Calculated properties

- HfPt2Ni [P4/mmm]: PBEsol electronic DOS in a window of about ±0.4 eV centered on the Fermi energy 0.276 states/eV per atom
- Co2ZnGe [Cmmm]: LDA electronic DOS in a window of about ±0.4 eV centered on the Fermi energy 0.589 states/eV per atom
- CrSc2CuO6 [C2/m]: PBEsol electronic DOS in a window of about ±0.4 eV centered on the Fermi energy 0.394 states/eV per atom, spin polarisation in the vicinity of the Fermi level 66.90 %, largest local spin magnetic moment μ_spin 1.524 μB
- Sn11C [P3m1]: r2SCAN+SOC electronic DOS in a window of about ±0.4 eV centered on the Fermi energy 0.189 states/eV per atom
- magnetite (iron(II,III) oxide) [Fd-3m], P = 20 GPa: r2SCAN+rVV10 electronic DOS in a window of about ±0.4 eV centered on the Fermi energy 0.409 states/eV per atom, spin polarisation in the vicinity of the Fermi level -96.48 %
- Al3IrTa2 [P63/mmc]: HSEsol+SOC electronic DOS in a window of about ±0.4 eV centered on the Fermi energy 0.386 states/eV per atom
- AuMn [P4/mmm]: HSE06 electronic DOS in a window of about ±0.4 eV centered on the Fermi energy 0.313 states/eV per atom, highest Gamma-point phonon wavenumber of the calculated cell 177.6 cm⁻¹, largest local spin magnetic moment μ_spin 4.573 μB [experiment: ordered moment = 3.5 μB (distorted CsCl type, for Mn)]
- Si2SnGe [Fmm2]: optB86b-vdW electronic DOS in a window of about ±0.4 eV centered on the Fermi energy 0.068 states/eV per atom
- CuAu3Sb8 [C2/m]: r2SCAN+SOC electronic DOS in a window of about ±0.4 eV centered on the Fermi energy 0.402 states/eV per atom, formation energy referenced to the Pnnm phases of CuSb2 and AuSb2 -4.721 meV per atom
- PbSnTi6 [Amm2]: LDA electronic DOS in a window of about ±0.4 eV centered on the Fermi energy 1.242 states/eV per atom
- Ta5Nb3Pt2 [Amm2]: PBEsol electronic DOS in a window of about ±0.4 eV centered on the Fermi energy 1.022 states/eV per atom, isotropic shear modulus μ (Hill approximation) 56.60 GPa, Young's modulus E in the Hill approximation 156.1 GPa, highest Gamma-point phonon wavenumber of the calculated cell 222.9 cm⁻¹, formation energy referenced to the Fmmm phases of Ta4Pt and Nb4Pt 1.315 meV per atom, νH 0.379
- Ga2Ru4Sc5Hf [I4/mmm]: r2SCAN electronic DOS in a window of about ±0.4 eV centered on the Fermi energy 0.392 states/eV per atom, highest Gamma-point phonon wavenumber of the calculated cell 305.9 cm⁻¹, formation energy referenced to the P4/mmm phases of Sc3Ru2Ga and Hf3Ru2Ga -50.51 meV per atom
- Zn6Cu2Ag2LuLa [Imm2], -1.6% isotropic strain within the (010) plane: HSEsol electronic DOS in a window of about ±0.4 eV centered on the Fermi energy 0.364 states/eV per atom, strain energy per atom 4.999 meV per atom, average in-plane stress (tensile positive) -3.049 GPa
- PdGa [Pm-3m]: MS-PBEl electronic DOS in a window of about ±0.4 eV centered on the Fermi energy 0.343 states/eV per atom
- Si2GeC [P-4m2]: LAK electronic DOS in a window of about ±0.4 eV centered on the Fermi energy 0.107 states/eV per atom
- Pd4PtNiMg6 [I4/mmm], -0.8% [001] uniaxial strain: LDA electronic DOS in a window of about ±0.4 eV centered on the Fermi energy 0.320 states/eV per atom